Calculated properties

We ran rev-vdW-DF2 on MgSn3O4 [I4mm] (under +3.6% shear between [110] and [001]) and found that its CBM effective mass is 0.50 m_e. When GaBN2 [P-6m2] (at 4 GPa) is calculated with rev-vdW-DF2, the CBM effective mass is 0.40 m_e. We ran r2SCAN meta-GGA on MgGeAs2 [I-42d] (under an applied pressure of 1 GPa) and found that its CBM effective mass is 0.11 m_e. We ran LMBJ on Na2TeO4 [I4/mmm] and found that its CBM effective mass is 0.84 m_e. We ran HSE06 hybrid DFT on KTlI2 [R-3m] (under an applied pressure of 8 GPa) and found that its CBM effective mass is 0.69 m_e. We ran DFT-LDA on Ti2P2O9 [P21/c] (+0.8% [010] uniaxial strain) (remark: doubtful) and found that its CBM effective mass is 4.59 m_e. We ran DFT (PBEsol) on InAl3BP5 [Cm] and found that its CBM effective mass is 0.44 m_e. When CaSc2SiO6 [Cc] is calculated with r2SCAN meta-GGA, the CBM effective mass is 2.93 m_e. We ran DFT (PBEsol) on SiN2 [Pa-3] (+1.2% [001] uniaxial strain) and found that its CBM effective mass is 0.63 m_e. When AgGaSe2 [Ibam] is calculated with DFT-LDA, the CBM effective mass is 0.16 m_e. We ran r2SCAN meta-GGA on Be2BO3H [R-3c] and found that its CBM effective mass is 1.29 m_e. We ran HSE12s on C3H7NO2Te [P212121] and found that its CBM effective mass is 2.75 m_e. We ran DFT (PBEsol) on ScY2Ga2N5 [Imm2] and found that its CBM effective mass is 0.28 m_e. We ran DFT (PBEsol) on MgSnO2 [Pmmn] and found that its CBM effective mass is 0.50 m_e. When CaTaNO2 [Imma] is calculated with r2SCAN meta-GGA, the CBM effective mass is 0.34 m_e. When C22H24Se4 [P-1] is calculated with rVV10 (remark: doubtful: the cell isn't fully relaxed), the CBM effective mass is 4.09 m_e.